{"formula": "CdCl5HgTl", "sg": "C2/c, #15", "xc": "r2SCAN+rVV10", "ΔEf [eV/atom]": -1.12}
{"formula": "NiPt3Zn4", "sg": "I4/mmm, #139", "xc": "DFT (r2SCAN)", "volume per atom [Å3/atom]": 13.6}
{"formula": "Ag2BaCaP2", "sg": "P-3m1, #164", "xc": "DFT (r2SCAN)", "second-order elastic constant C11 [GPa]": 139, "second-order elastic constant C12 [GPa]": 47.8, "second-order elastic constant C13 [GPa]": 31.7, "second-order elastic constant C33 [GPa]": 80.9, "second-order elastic constant C44 [GPa]": 33.6, "second-order elastic constant C14 [GPa]": 9.8}
{"formula": "CMnO7S", "sg": "P21/m, #11", "xc": "r2SCAN+U+rVV10", "AFM–PM transition temperature TN [K]": 5.5, "mean-field transition temperature TMF [K]": 12, "Curie–Weiss θ [K]": -15, "bandwidth of spin-wave excitations [meV]": 3.1, "maximum spin wave speed c_max [km/s]": 1.1}